Relaxed structures from a DFT study of interstitial H in amorphous In-Zn oxide (In:Zn = 2:1)

They can include metastable forms and reference structures, such as a clean host or a free molecule. Learned potentials proposed many of the starting structures, and made any amorphous part.

A periodic cell (HIn48O96Zn24, charge +1), relaxed in r2SCAN:
169
Lattice="13.0295 0 0 0 13.0295 0 0 0 13.0295" pbc="T T T"
In 8.993 6.292 0.149
O 0.425 11.805 0.079
O 0.218 2.224 0.209
O 9.459 2.65 0.364
O 10.969 5.349 0.353
O 6.789 6.226 0.497
O 0.403 6.742 0.641
In 7.723 1.568 0.822
In 2.177 2.245 0.848
Zn 1.743 5.298 0.828
O 10.142 7.989 0.807
O 8.106 9.777 0.932
O 3.239 6.608 0.974
In 12.328 10.333 0.996
O 4.28 1.928 1.116
O 5.364 10.273 1.146
Zn 2.074 11.879 1.11
In 12.416 0.556 1.21
In 6.482 8.339 1.236
Zn 4.807 0.016 1.403
In 1.766 8.268 1.448
In 6.958 4.476 1.632
O 6.815 12.711 1.575
In 10.702 3.722 1.707
In 11.697 6.852 1.816
O 1.532 0.549 1.987
O 11.427 11.883 1.978
O 2.261 3.971 2.076
O 8.91 5.078 2.159
O 12.764 8.817 2.3
O 2.3 10.267 2.267
O 11.521 1.984 2.527
O 6.784 2.493 2.499
Zn 9.242 9.021 2.458
Zn 4.762 2.828 2.755
O 5.335 4.777 2.91
In 3.918 6.406 2.903
O 7.79 7.784 2.946
O 11.808 5.049 2.968
O 5.101 8.134 3.011
In 4.392 10.286 3.003
O 4.27 12.431 3.144
O 8.905 0.476 3.302
O 2.112 7.421 3.401
O 10.498 7.705 3.446
In 7.525 11.842 3.435
Zn 10.35 12.002 3.501
Zn 2.678 0.457 3.599
O 9.179 10.488 3.863
O 3.387 2.263 4.019
Zn 2.323 3.879 3.992
In 9.04 6.234 3.951
Zn 1.772 10.6 4.165
O 6.185 10.449 4.263
In 10.666 1.697 4.383
In 7.477 1.814 4.371
In 12.051 8.706 4.395
O 9.081 3.067 4.611
In 6.545 8.3 4.614
O 3.617 5.493 4.786
O 1.631 12.509 4.88
In 12.24 4.875 4.978
O 3.52 10.21 4.952
In 5.598 4.905 5.112
O 7.219 6.209 5.121
O 0.152 10.257 5.126
O 11.101 12.836 5.063
In 1.862 6.665 5.329
O 12.803 6.96 5.331
Zn 12.863 12.377 5.347
O 6.962 12.948 5.25
O 5.935 2.88 5.381
O 1.293 4.54 5.481
Zn 5.227 11.735 5.506
O 10.277 5.659 5.616
Zn 4.271 1.867 5.668
O 11.626 3.029 5.734
Zn 9.311 9.915 5.848
O 7.877 8.644 6.184
O 11.019 9.078 6.236
O 4.17 0.078 6.294
H 0.014 2.33 6.352
In 9.656 3.759 6.52
Zn 2.473 12.239 6.609
O 5.245 8.012 6.702
O 0.863 2.005 6.765
In 3.615 9.338 6.813
In 11.23 7.048 7.075
O 9.502 1.134 7.185
O 7.786 4.242 7.211
O 5.442 5.329 7.23
O 2.467 7.482 7.154
In 7.764 12.97 7.224
In 7.503 6.309 7.339
In 12.851 10.06 7.325
O 9.129 11.283 7.263
O 3.861 2.721 7.449
In 1.992 3.713 7.418
Zn 6.594 9.351 7.405
O 1.968 10.444 7.416
O 12.586 12.201 7.374
O 5.191 10.771 7.484
Zn 10.688 12.588 7.545
In 6.004 3.337 7.776
O 12.791 5.456 7.751
O 6.355 1.299 7.953
O 9.386 6.838 8.047
Zn 4.283 0.828 8.174
In 4.213 6.647 8.212
O 12.622 8.186 8.205
In 0.573 0.809 8.512
O 10.232 3.897 8.481
O 2.454 12.958 8.506
Zn 1.049 6.757 8.551
Zn 9.958 2.001 8.837
O 2.706 5.247 8.791
In 12.187 3.932 9.004
O 7.095 9.562 9.226
O 11.887 1.716 9.271
Zn 2.01 10.985 9.284
O 7.495 12.34 9.304
O 1.173 3.073 9.373
In 8.965 10.689 9.382
In 5.54 11.31 9.549
O 6.869 6.459 9.576
O 0.182 10.444 9.697
O 10.589 12.142 9.695
O 4.186 7.943 9.847
O 6.094 3.193 9.898
O 4.883 0.322 10.035
O 10.065 9.035 10.028
In 6.839 1.246 10.149
In 9.268 6.891 10.073
In 12.223 8.6 10.289
O 8.941 1.935 10.456
O 0.928 7.255 10.47
O 3.47 11.023 10.461
In 2.664 4.079 10.598
O 0.896 0.275 10.681
In 6.287 8.274 10.667
O 11.238 6.802 10.83
In 6.684 4.786 11.03
Zn 2.577 8.047 10.956
In 3.041 0.132 11.063
O 11.677 3.817 11.089
In 12.39 11.774 11.115
In 9.52 0.095 11.299
In 12.691 1.956 11.295
O 8.734 5.112 11.384
O 5.95 10.519 11.45
Zn 9.74 3.439 11.574
O 4.528 4.817 11.601
O 3.101 2.238 11.716
O 8.213 7.817 11.707
O 8.85 11.164 11.668
In 12.571 5.669 11.902
O 7.447 0.413 12.104
O 1.367 4.663 12.068
O 11.684 9.893 12.102
O 11.388 0.392 12.175
In 9.607 9.319 12.245
In 4.098 10.191 12.437
Zn 4.803 2.901 12.473
O 5.239 8.147 12.477
O 2.357 9.062 12.588
Zn 4.599 6.376 12.679
O 6.646 3.336 12.845
In 7.119 11.379 12.949
O 3.609 12.298 12.975

A periodic cell (HIn48O96Zn24, charge +1), relaxed in HSE06:
169
Lattice="13.0295 0 0 0 13.0295 0 0 0 13.0295" pbc="T T T"
In 8.979 6.313 0.14
O 0.439 11.791 0.07
O 0.248 2.201 0.162
O 9.408 2.687 0.447
O 10.929 5.356 0.377
O 6.893 6.276 0.597
O 0.371 6.743 0.649
Zn 1.708 5.294 0.834
O 10.132 7.992 0.803
In 2.174 2.241 0.855
O 8.075 9.748 0.917
O 3.226 6.584 0.974
In 12.334 10.338 0.986
In 7.945 1.336 1.095
O 4.26 1.939 1.107
Zn 2.075 11.873 1.135
In 12.431 0.567 1.181
O 5.303 10.176 1.17
In 6.464 8.316 1.261
Zn 4.767 0.023 1.383
In 1.759 8.25 1.448
In 6.996 4.429 1.587
O 6.709 12.588 1.575
In 10.661 3.765 1.761
In 11.679 6.867 1.821
O 11.396 11.908 1.876
O 1.502 0.557 1.979
O 2.224 3.957 2.073
O 8.904 5.049 2.257
O 12.751 8.832 2.294
O 2.263 10.239 2.273
O 11.521 2.009 2.492
O 6.799 2.461 2.485
Zn 9.221 9.043 2.458
Zn 4.781 2.824 2.741
O 5.378 4.761 2.893
In 3.95 6.381 2.878
O 8.776 0.47 3.006
O 11.829 5.069 2.981
O 7.784 7.831 3.01
In 4.354 10.27 3.02
O 5.101 8.107 3.055
O 4.169 12.396 3.085
O 2.128 7.369 3.37
O 10.498 7.72 3.436
In 7.461 11.797 3.416
Zn 10.274 12.102 3.357
Zn 2.64 0.466 3.608
O 9.162 10.558 3.827
O 3.398 2.26 4.017
Zn 2.339 3.881 3.993
In 9.011 6.293 3.964
Zn 1.756 10.608 4.175
O 6.13 10.459 4.29
In 7.507 1.801 4.36
In 10.866 1.784 4.413
In 12.043 8.705 4.393
O 9.161 2.931 4.664
In 6.518 8.305 4.65
O 3.65 5.482 4.76
O 1.591 12.513 4.887
O 11.094 12.879 4.902
In 12.268 4.958 4.99
O 3.481 10.156 4.958
In 5.621 4.896 5.101
O 0.124 10.258 5.131
O 7.216 6.223 5.171
O 7.072 12.944 5.242
In 1.901 6.671 5.302
O 12.84 6.996 5.327
Zn 12.805 12.33 5.344
O 5.969 2.873 5.352
O 1.321 4.567 5.498
O 10.273 5.682 5.603
Zn 5.279 11.706 5.586
Zn 4.308 1.854 5.65
O 11.697 3.117 5.764
Zn 9.303 9.967 5.837
O 7.851 8.732 6.162
O 10.99 9.072 6.201
O 4.196 0.063 6.274
H 0.056 2.389 6.372
In 9.686 3.791 6.51
Zn 2.482 12.24 6.585
O 5.235 8.009 6.732
O 0.893 2.026 6.763
In 3.611 9.331 6.826
In 11.185 7.085 7.081
O 2.474 7.473 7.13
O 7.797 4.196 7.179
O 5.447 5.295 7.232
O 9.554 1.095 7.255
In 12.865 10.073 7.317
O 9.135 11.278 7.322
In 7.817 12.977 7.256
O 3.896 2.702 7.431
In 2.045 3.703 7.411
In 7.483 6.237 7.383
Zn 6.59 9.335 7.44
O 1.971 10.444 7.415
O 12.572 12.204 7.362
O 5.182 10.765 7.514
Zn 10.7 12.575 7.739
In 6.026 3.298 7.77
O 12.708 5.516 7.764
O 6.373 1.264 7.953
O 9.348 6.836 8.055
Zn 4.306 0.811 8.17
In 4.211 6.626 8.203
O 12.575 8.233 8.185
In 0.589 0.829 8.498
O 10.248 3.907 8.46
Zn 1.02 6.79 8.501
O 2.456 12.976 8.473
O 2.711 5.231 8.761
Zn 9.956 2.042 8.868
In 12.19 3.957 9.004
O 11.907 1.719 9.256
O 1.161 3.109 9.348
O 7.075 9.568 9.262
Zn 2.008 11.027 9.273
In 8.949 10.666 9.415
O 7.5 12.343 9.352
O 6.846 6.427 9.573
In 5.54 11.311 9.574
O 0.184 10.465 9.702
O 10.596 12.111 9.75
O 4.2 7.935 9.817
O 6.159 3.167 9.874
O 10.079 9.028 10.026
O 4.898 0.326 10.056
In 9.302 6.874 10.08
In 6.862 1.231 10.197
In 12.234 8.615 10.279
O 0.945 7.329 10.393
O 8.952 1.908 10.484
O 3.469 11.039 10.458
In 2.629 4.101 10.594
O 0.911 0.279 10.66
In 6.292 8.237 10.657
O 11.268 6.806 10.825
Zn 2.578 8.095 10.907
In 6.676 4.771 11.018
In 3.05 0.143 11.078
O 11.655 3.799 11.084
In 12.417 11.771 11.133
In 9.525 0.069 11.326
In 12.679 1.948 11.271
O 8.738 5.12 11.378
O 4.477 4.851 11.512
O 5.926 10.535 11.475
Zn 9.691 3.42 11.634
O 3.091 2.254 11.704
O 8.235 7.811 11.664
O 8.852 11.132 11.668
In 12.514 5.639 11.933
O 1.334 4.714 12.046
O 11.687 9.892 12.104
O 7.553 0.417 12.227
O 11.397 0.397 12.163
In 9.618 9.3 12.234
In 4.094 10.185 12.448
Zn 4.791 2.925 12.47
O 5.268 8.103 12.453
Zn 4.489 6.395 12.595
O 2.388 9.03 12.595
O 6.584 3.478 12.783
In 7.127 11.349 12.938
O 3.585 12.284 12.963
